Simulation summary

When a S substitutional on O (next to 2 Sc, 1 V and 1 Zn) in orthorhombic O$_{4}$ScVZn (Imma, no. 74) (sublattice concentration 1/16) is calculated with PBEsol, the N(E) within ~0.4 eV of E$_{F}$ is 0.323 states/eV per atom, the spin polarisation near the Fermi level is 92.13 %, the total spin magnetic moment of the cell is 7.993 μ_B and the largest atomic spin magnetic moment is 1.603 μ_B.
When a Sn substitutional on Pb in trigonal Cl$_{6}$CsInPb (P312, no. 149) (sublattice concentration 1/6) is calculated with HSE06 (remark: doubtful: it includes the strain energy of another functional's geometry), the ΔE$_{sub}$ is 0.7 eV.
When orthorhombic AgHf$_{2}$Ta (Ama2, no. 40) is calculated with PET-OMAD-S (machine-learned potential), the transverse wave speed c$_{T}$ in a polycrystalline solid is 1.911 km/s and the Debye temperature from elastic wave velocities is 238.8 K.
We ran r2SCAN+rVV10 on a Sn substitutional on Bi (site 2 of 2) in rhombohedral Bi$_{2}$FeMgO$_{6}$ (R3, no. 146) (sublattice concentration 1/8) and found that its N(E) within ~0.4 eV of E$_{F}$ is 0.047 states/eV per atom, its spin polarisation near the Fermi level is 79.51 %, its total spin magnetic moment of the cell is 17 μ_B and its largest atomic spin magnetic moment is 4.002 μ_B.
When a neutral interstitial C atom in rhombohedral CuS$_{3}$SeSn$_{2}$ (R$\bar{3}$m, no. 166) (28-atom supercell) is calculated with HSE06, the N(E) within ~0.4 eV of E$_{F}$ is 0.140 states/eV per atom.
When a Ru substitutional on Fe in cubic Fe$_{4}$HfZr (F$\bar{4}$3m, no. 216) (sublattice concentration 1/16) is calculated with PBEsol, the N(E) within ~0.4 eV of E$_{F}$ is 0.950 states/eV per atom, the spin polarisation near the Fermi level is -15.49 %, the total spin magnetic moment of the cell is 23.27 μ_B and the largest atomic spin magnetic moment is 1.807 μ_B.
When the (10$\bar{1}$1) rhombohedral CuNi$_{2}$Sn$_{4}$ surface (R$\bar{3}$m, no. 166) (d$_{slab}$ = 7.1 Å) is calculated with PBEsol, the E$_{surf}$ is 1.0 J m⁻².
We ran r2SCAN on the (010) surface of orthorhombic BaMnF$_{4}$ (barium manganese tetrafluoride) (Cmc2$_{1}$, no. 36) (d$_{slab}$ = 7.5 Å) (remark: not the ground state) and found that its valence band maximum below the vacuum level is 4.6 eV.
When the (11$\bar{2}$0) rhombohedral C$_{4}$V$_{3}$Zr surface (R$\bar{3}$m, no. 166) (d$_{slab}$ = 6.0 Å) is calculated with r2SCAN, the N(E) within ~0.2 eV of E$_{F}$ is 0.508 states/eV per atom.
When a Li substitutional on Zn (4-fold site) in orthorhombic O$_{4}$VZn$_{2}$ (Imma, no. 74) (sublattice concentration 1/8) is calculated with r2SCAN, the a is 5.899 Å, the lattice parameter b is 5.870 Å, the c is 8.469 Å, the ⟨d$_{NN}$⟩ (dopant site, 4-fold coordination) is 1.980 Å and the change in average atomic volume is -0.803 %.
When hexagonal Ag$_{3}$Ba$_{2}$In$_{6}$ (P$\bar{6}$2m, no. 189) is calculated with HSE06 (remark: doubtful: it includes the strain energy of another functional's geometry), the formation enthalpy is -0.3 eV per atom.
We ran r2SCAN on the (11-20) surface of ZrIrAs (P-6m2) (6.5 Å film) and found that its work function Φ is 4.0 eV.
When 2H-CuAlO2 (P63/mmc) is calculated with RS-DDH, the calculated largest spacing between adjacent energy levels near the Fermi level is 3.738 eV and the calculated energy separation between the highest filled and lowest empty states is 3.738 eV.
When monoclinic BaSSe$_{5}$Ta$_{2}$ (Cm, no. 8) is calculated with r2SCAN (remark: doubtful), the m$_{e}$* is 0.99 m_0.
We ran HLE16 on monoclinic As$_{4}$B$_{5}$Ga$_{3}$In$_{4}$P$_{8}$ (C2, no. 5) and found that its calculated E$_{g}$ is 0.9 eV.
We ran PBEsol on Sr substituting for Bi (6-fold site) in pilsenite (Bi4Te3) (R-3m) (1 in 16) and found that its ΔE$_{sub}$ is -2.5 eV.
When a neutral In vacancy defect (next to 2 In and 10 Sn) in orthorhombic In$_{3}$Sn$_{5}$ (Pmmm, no. 47) (32-atom supercell) is calculated with r2SCAN, the N(E) within ~0.4 eV of E$_{F}$ is 0.495 states/eV per atom.
When a Ge substitutional on Al (site 2 of 4) in trigonal Al$_{2}$SeTe (P3m1, no. 156) (sublattice concentration 1/16) is calculated with LDA (remark: doubtful: it includes the strain energy of another functional's geometry), the ΔE$_{sub}$ is 1.6 eV.
We ran PBEsol on a (10$\bar{1}$0)-oriented film of O$_{6}$Ti$_{2}$W (~13 Å thick, indexed on the ordered crystal's axes, outermost Ti replaced by Mo) and found that its mean nearest-neighbour distance is 1.925 Å, its out-of-plane distance between the outermost atoms is 11.27 Å and its nearest-neighbor distance between a substituted site and the rest of the film is 1.911 Å.
When Ni substituting for Fe (next to 2 Al and 12 Fe) in Fe3Al (P4/mmm) (1 in 24) is calculated with SevenNet-0 (machine-learned potential) (remark: doubtful: it relaxed to a cell whose proportions differ from the given one's by over 8%), the ΔE$_{sub}$ is -0.2 eV.
When hexagonal Co$_{2}$Ga$_{4}$Hf$_{3}$ (P$\bar{6}$, no. 174) is calculated with PBEsol, the formation enthalpy is -0.6 eV per atom.
When the (010) monoclinic Al$_{2}$Ga$_{3}$N$_{2}$P$_{3}$ surface (Cm, no. 8) (d$_{slab}$ = 7.1 Å) is calculated with r2SCAN+D4, the calculated E$_{g}$ is 2.1 eV.
When a 2D sheet of monoclinic S$_{4}$SnW (C2/m, no. 12) (1-layer-thick film) is calculated with rev-vdW-DF2 (remark: doubtful), the energy of cleavage is 0.4 J m⁻².
When trigonal Co$_{4}$Fe$_{3}$Pd$_{3}$ (P3m1, no. 156) is calculated with PBEsol, the a is 2.608 Å and the c is 20.82 Å.
We ran HISS on monoclinic Cu$_{2}$HfSSe$_{2}$ (C2/m, no. 12) (remark: doubtful) and found that its reciprocal of the direction-averaged inverse hole effective mass is 0.700 m_0.
We ran vdW-DF-C09 on a (110)-oriented film of RuB$_{2}$ (ruthenium diboride) (thickness ≈ 7 Å, C substituted for the outermost B) and found that its work function Φ is 5.5 eV.
We ran PET-OMAD-S (machine-learned potential) on rhombohedral Au$_{3}$Pt$_{2}$ (R$\bar{3}$m, no. 166) and found that its cell volume per atom is 16 Å^3/atom.
We ran HSE06 on Cd substituting for Mg (6-fold site) in CaMg4Rh (Pmma) (1 in 16) and found that its N(E) within ~0.4 eV of E$_{F}$ is 0.436 states/eV per atom.
When the (10$\bar{1}$0) hexagonal Ga$_{3}$Ge$_{2}$Sc$_{3}$Zn surface (P$\bar{6}$2m, no. 189) (d$_{slab}$ = 17.6 Å) is calculated with PBEsol, the calculated E$_{g}$ is 0.0 eV.
We ran HSE06 on the (110) cubic Cl$_{6}$Cs$_{2}$FeLi surface (Fm$\bar{3}$m, no. 225) (d$_{slab}$ = 14.1 Å) (remark: not the ground state) and found that its valence band maximum below the vacuum level is 7.7 eV.
When Mn2CoNi3Au2N (Fmm2) is calculated with HSE06 (remark: doubtful: it includes the strain energy of another functional's geometry), the energy relative to the composition-weighted average of Mn$_{2}$Ni$_{4}$Au$_{2}$N and Mn$_{2}$Co$_{4}$Au$_{2}$N in their I4/mmm forms is 12.14 meV atom⁻¹.
When Hf substituting for Ti in Zr2TiGeO8 (C222) (1 in 4) is calculated with GW (G0W0 from r2SCAN), the calculated largest spacing between adjacent energy levels near the Fermi level is 4.962 eV and the calculated energy separation between the highest filled and lowest empty states is 4.962 eV.